DFT results

Within HSE06 (partly with r²SCAN force constants) + T-matrix and Boltzmann transport, a substitutional Fe impurity at the In site in zinc-blende InAs (charge state 0, 5 unpaired spins, defect concentration 1e20 cm⁻³, at 300 K in the relaxation time approximation) (remark: the same calculation in r2SCAN missed its lab check; leaves out scattering by the defect's spin or reorientation) is found to have a phonon frequency at 50% thermal conductivity accumulation of 1.0 THz and a phonon MFP Λ at κ<sub>cum</sub>/κ<sub>L</sub> = 50% of 420 nm.